Simulation summary

When an isolated V⁰–Ir⁰ atom pair (lowest electronic state found, head-on collision, by centre-of-mass energy) is calculated with scalar-relativistic PBE0 (remark: not checked against measurements; lacks spin-orbit coupling, which matters here), the distance of closest approach (at 1 eV) is 1.591 Å, the distance of closest approach (at 3 eV) is 1.538 Å, the distance of closest approach (at 10 eV) is 1.424 Å, the distance of closest approach (at 30 eV) is 1.268 Å and the distance of closest approach (at 100 eV) is 1.054 Å.
When an isolated Hg⁰–Pb⁰ atom pair (lowest electronic state found, head-on collision, by centre-of-mass energy) is calculated with scalar-relativistic r2SCAN (remark: not checked against measurements), the distance of closest approach (at 300 eV) is 1.074 Å, the distance of closest approach (at 1000 eV) is 0.814 Å and the distance of closest approach (at 3000 eV) is 0.608 Å.
We ran scalar-relativistic CCSD(T) on an isolated pair of neutral Sb atoms (lowest electronic state found, head-on collision, by centre-of-mass energy) (remark: not checked against measurements) and found that its distance of closest approach (at 1 eV) is 2.021 Å, its distance of closest approach (at 3 eV) is 1.939 Å, its distance of closest approach (at 10 eV) is 1.770 Å, its distance of closest approach (at 30 eV) is 1.541 Å, its distance of closest approach (at 100 eV) is 1.253 Å and its distance of closest approach (at 300 eV) is 1.003 Å.
When an isolated B⁰–W⁰ atom pair (lowest electronic state found, head-on collision, by centre-of-mass energy) is calculated with scalar-relativistic PBE0 (remark: not checked against measurements), the distance of closest approach (at 1000 eV) is 0.4153 Å and the distance of closest approach (at 3000 eV) is 0.271 Å.